Calculated properties

formula & case & method & remark & ¹⁷O a_iso [MHz] & smallest-magnitude principal component of the oxygen-17 hyperfine interaction [MHz] & ¹⁷O hyperfine tensor eigenvalue of second-largest magnitude [MHz] & largest-magnitude principal component of the oxygen-17 hyperfine interaction [MHz] \\
\hline
amorphous Ga2O3 & O atom (neighbours Ga at 1.86 Å (which has 4 O), Ga at 1.88 Å (3 O), Ga at 1.95 Å (5 O); 2.89 Å from the defect) at an O vacancy holding one H (charge 0; as H on metal; the missing O was bonded to 3 Ga; nearest metals Ga at 1.7 Å, Ga at 2.5 Å, Ga at 2.7 Å, Ga at 3.2 Å and Ga at 3.7 Å) & HSE06 on r2SCAN geometries & not checked against measurements; a learned potential made the glass; this form is never the stable one in HSE06 & -80.2 & -70.5 & -70.8 & -99.4 \\
amorphous Ga-Zn oxide (Ga:Zn = 5:1) & O atom (neighbours Ga at 1.88 Å (which has 3 O), Ga at 1.91 Å (4 O), Ga at 2.04 Å (4 O); 2.8 Å from the defect) at an O vacancy holding one H (charge 0; as H on metal; the missing O was bonded to 2 Ga and 1 Zn; nearest metals Ga at 1.8 Å, Zn at 2.0 Å, Ga at 2.2 Å, Ga at 2.6 Å and Ga at 2.8 Å) & HSE06 on r2SCAN geometries & not checked against measurements; a learned potential made the glass; it may ionize in a larger cell; this form is never the stable one in HSE06 & -134 & -120 & -120 & -162 \\
amorphous In-Ga-Zn oxide (In:Ga:Zn = 4:1:1) & O atom (neighbours In at 2.08 Å (which has 4 O), In at 2.11 Å (6 O), Zn at 2.11 Å (4 O), In at 2.25 Å (6 O); 2.93 Å from the defect) at an O vacancy with one H 4.0 Å away (charge 0; as H on metal; the missing O was bonded to 3 In and 1 Ga; the metals nearest to the vacant site are In at 1.8 Å, In at 1.9 Å, In at 2.5 Å, In at 3.3 Å and In at 3.4 Å) & DFT-r2SCAN & not checked against measurements; a learned potential made the glass; it may ionize in a larger cell; this form is never the stable one in HSE06 & -65.0 & -50.0 & -50.0 & -96.0 \\
amorphous gallium-zinc oxide (2:1 Ga:Zn) & O atom (neighbours Ga at 1.90 Å (which has 4 O), Ga at 1.91 Å (5 O), Ga at 1.94 Å (3 O); 3.02 Å from the defect) at an O vacancy holding one H (charge 0; as H on metal; the missing O was bonded to 2 Ga and 2 Zn; nearest metals Zn at 1.9 Å, Ga at 2.0 Å, Zn at 2.4 Å, Ga at 2.4 Å and Zn at 3.4 Å) & LAK on r2SCAN geometries & not checked against measurements; a learned potential made the glass; it may ionize in a larger cell; this form is never the stable one in HSE06 & -102 & -94.0 & -94.0 & -118 \\
amorphous oxide with a metal composition of In:Ga:Zn = 1:3:6 & O atom (neighbours Ga at 1.86 Å (which has 4 O), Ga at 1.87 Å (3 O), Zn at 1.96 Å (5 O); 3.31 Å from the defect) at an O vacancy holding one H (charge 0; as H on metal; the missing O was bonded to 1 In, 1 Ga and 1 Zn; nearest metals Ga at 2.1 Å, Zn at 2.2 Å, In at 2.2 Å, Zn at 3.3 Å and Zn at 3.5 Å) & LAK on r2SCAN geometries & not checked against measurements; a learned potential made the glass; it may ionize in a larger cell; this form is never the stable one in HSE06 & -83.0 & -74.0 & -74.0 & -99.0 \\
amorphous indium-zinc oxide (2:1 In:Zn) & O atom (neighbours Zn at 2.09 Å (which has 4 O), In at 2.10 Å (3 O), In at 2.17 Å (6 O), In at 2.27 Å (6 O); 3.16 Å from the defect) at an O vacancy holding one H (charge 0; as H on metal; the missing O was bonded to 3 In; nearest metals In at 1.8 Å, In at 2.3 Å, In at 2.3 Å, Zn at 3.1 Å and In at 3.5 Å) & DFT-r2SCAN & not checked against measurements; a learned potential made the glass; it may ionize in a larger cell; this form is never the stable one in HSE06 & -30.4 & -22.1 & -22.4 & -46.8 \\
amorphous indium-zinc oxide (1:2 In:Zn) & O atom (neighbours Zn at 1.89 Å (which has 4 O), Zn at 1.96 Å (3 O), Zn at 1.99 Å (4 O), In at 2.44 Å (6 O); 3.7 Å from the defect) at an O vacancy holding one H (charge 0; as H on metal; the missing O was bonded to 1 In and 3 Zn; nearest metals Zn at 2.0 Å, Zn at 2.3 Å, Zn at 2.3 Å, In at 2.4 Å and Zn at 2.7 Å) & LAK on r2SCAN geometries & not checked against measurements; a learned potential made the glass; it may ionize in a larger cell; this form is never the stable one in HSE06 & -70.1 & -56.4 & -56.6 & -97.3 \\
amorphous gallium-zinc oxide (1:2 Ga:Zn) & O atom (neighbours Ga at 1.90 Å (which has 4 O), Zn at 2.04 Å (4 O), Ga at 2.08 Å (5 O), Zn at 2.09 Å (3 O); 2.98 Å from the defect) at an O vacancy holding one H (charge 0; as H on metal; the missing O was bonded to 4 Zn; nearest metals Zn at 1.5 Å, Zn at 1.6 Å, Zn at 1.8 Å, Zn at 2.4 Å and Zn at 3.5 Å) & HSE06 on r2SCAN geometries & not checked against measurements; a learned potential made the glass; this form is never the stable one in HSE06 & -51.9 & -43.1 & -43.3 & -69.2 \\
amorphous gallium-zinc oxide (1:5 Ga:Zn) & O atom (neighbours Zn at 1.93 Å (which has 4 O), Zn at 1.96 Å (3 O), Zn at 2.03 Å (4 O), Zn at 2.05 Å (4 O); 3.23 Å from the defect) at an O vacancy holding one H (charge 0; as H on metal; the missing O was bonded to 4 Zn; nearest metals Zn at 1.9 Å, Zn at 1.9 Å, Zn at 2.2 Å, Zn at 2.7 Å and Zn at 2.9 Å) & HSE06 on r2SCAN geometries & not checked against measurements; a learned potential made the glass; it may ionize in a larger cell; this form is never the stable one in HSE06 & -46.2 & -38.5 & -38.7 & -61.3 \\
low-density a-InGaZnO4 model with ρ = 4.75 g·cm⁻³ & O atom (neighbours Ga at 1.85 Å (which has 4 O), In at 2.13 Å (6 O), In at 2.21 Å (4 O); 4.09 Å from the defect) at interstitial H (charge 0; as a hydroxyl; nearest metals Ga at 2.4 Å, Zn at 2.6 Å, In at 2.7 Å, Ga at 3.2 Å and Zn at 3.2 Å) & HSE06 on r2SCAN geometries & not checked against measurements; a learned potential made the glass; it may ionize in a larger cell & -61.0 & -53.6 & -53.8 & -75.6 \\